According to GGA-PBEsol, interstitial H in wurtzite BeO (P63mc) (charge +1) (remark: its small supercell probably lowers the symmetry; rough, as an atom is too loosely held to be harmonic) has an on-site force constant of H along the softest direction of 1.1 eV/Å², an on-site IFC of H (intermediate axis) of 1.1 eV/Å² and an on-site force constant of H along the stiffest direction of 48.4 eV/Å². According to HSE, hydrogen at an interstitial site in aluminum antimonide (AlSb) (in the q = -1 charge state) (remark: rough, as an atom is too loosely held to be harmonic) has an on-site force constant of H along the softest direction of 1.9 eV/Å², an on-site IFC of H (intermediate axis) of 3.6 eV/Å² and an on-site force constant of H along the stiffest direction of 4.3 eV/Å². According to HSE, a hydrogen dopant on a phosphorus site in gallium phosphide (GaP) (neutral, H relaxed off-center, resembling a vacancy-interstitial pair) has an on-site force constant of H along the softest direction of 1.8 eV/Å², an on-site IFC of H (intermediate axis) of 2.2 eV/Å² and an on-site force constant of H along the stiffest direction of 2.7 eV/Å². According to GGA-PBEsol, hydrogen at an interstitial site in alpha-gallium oxide (in the q = +1 charge state) has an on-site force constant of H along the softest direction of 3.0 eV/Å², an on-site IFC of H (intermediate axis) of 5.9 eV/Å² and an on-site force constant of H along the stiffest direction of 29.1 eV/Å². According to HSE, a substitutional hydrogen atom in cubic diamond (carbon) (net charge -1 e, 2 unpaired e⁻, H relaxed away from the ideal site) (remark: its small supercell probably lowers the symmetry; from a small supercell, whose images affect the defect strongly) has an on-site force constant of H along the softest direction of 6.3 eV/Å², an on-site IFC of H (intermediate axis) of 6.4 eV/Å² and an on-site force constant of H along the stiffest direction of 34.1 eV/Å². At the r²SCAN level, a hydrogen dopant on a nitrogen site in indium nitride (InN) (in the q = +2 charge state) (remark: rough, as an atom is too loosely held to be harmonic) shows an on-site force constant of H along the softest direction of 1.1 eV/Å², an on-site IFC of H (intermediate axis) of 1.1 eV/Å² and an on-site force constant of H along the stiffest direction of 1.3 eV/Å². At the r²SCAN level, hydrogen at an interstitial site in magnesium oxide (MgO) (in the q = +1 charge state) shows an on-site force constant of H along the softest direction of 4.3 eV/Å², an on-site IFC of H (intermediate axis) of 4.3 eV/Å² and an on-site force constant of H along the stiffest direction of 41.6 eV/Å². At the HSE level, interstitial H in β-Si3N4 (P63/m) (charge -1) (remark: its small supercell probably lowers the symmetry) shows an on-site force constant of H along the softest direction of 7.5 eV/Å², an on-site IFC of H (intermediate axis) of 11.5 eV/Å² and an on-site force constant of H along the stiffest direction of 15.2 eV/Å². At the HSE level, a hydrogen dopant on a nitrogen site in aluminum nitride (AlN) (neutral, H relaxed off-center, resembling a vacancy-interstitial pair) shows an on-site force constant of H along the softest direction of 3.6 eV/Å², an on-site IFC of H (intermediate axis) of 4.3 eV/Å² and an on-site force constant of H along the stiffest direction of 17.5 eV/Å². At the GGA-PBEsol level, a hydrogen dopant on an arsenic site in gallium arsenide (GaAs) (defect charge +2, H relaxes away from the ideal site) (remark: rough, as an atom is too loosely held to be harmonic) shows an on-site force constant of H along the softest direction of 0.7 eV/Å², an on-site IFC of H (intermediate axis) of 0.7 eV/Å² and an on-site force constant of H along the stiffest direction of 9.0 eV/Å². At the r²SCAN level, hydrogen at an interstitial site in bixbyite indium oxide (Ia-3, cubic) (in the q = +1 charge state) shows an on-site force constant of H along the softest direction of 2.7 eV/Å², an on-site IFC of H (intermediate axis) of 3.8 eV/Å² and an on-site force constant of H along the stiffest direction of 37.8 eV/Å². According to GGA-PBEsol, interstitial H in BN (F-43m) (charge -1) has an on-site force constant of H along the softest direction of 12.5 eV/Å², an on-site IFC of H (intermediate axis) of 12.5 eV/Å² and an on-site force constant of H along the stiffest direction of 19.7 eV/Å². At the r²SCAN level, a substitutional hydrogen atom in germanium (Ge) (charge state -3, H relaxed off-center, resembling an interstitial–vacancy pair) (remark: rough, as its electronic state depends on the k-points; rough, as an atom is too loosely held to be harmonic; sensitive to a small gap between the defect's levels) shows an on-site force constant of H along the softest direction of 0.5 eV/Å², an on-site IFC of H (intermediate axis) of 0.5 eV/Å² and an on-site force constant of H along the stiffest direction of 14.2 eV/Å². At the r²SCAN level, interstitial H in 4H-SiC (P63mc) (4H polytype, charge -1) shows an on-site force constant of H along the softest direction of 7.5 eV/Å², an on-site IFC of H (intermediate axis) of 7.5 eV/Å² and an on-site force constant of H along the stiffest direction of 8.0 eV/Å². At the GGA-PBEsol level, a hydrogen dopant on an oxygen site in α-alumina (R-3c, rhombohedral) (in the q = +1 charge state) shows an on-site force constant of H along the softest direction of 3.0 eV/Å², an on-site IFC of H (intermediate axis) of 4.4 eV/Å² and an on-site force constant of H along the stiffest direction of 5.7 eV/Å². According to GGA-PBEsol, hydrogen at an interstitial site in monoclinic zirconia (in the q = +1 charge state) has an on-site force constant of H along the softest direction of 2.0 eV/Å², an on-site IFC of H (intermediate axis) of 2.7 eV/Å² and an on-site force constant of H along the stiffest direction of 37.6 eV/Å².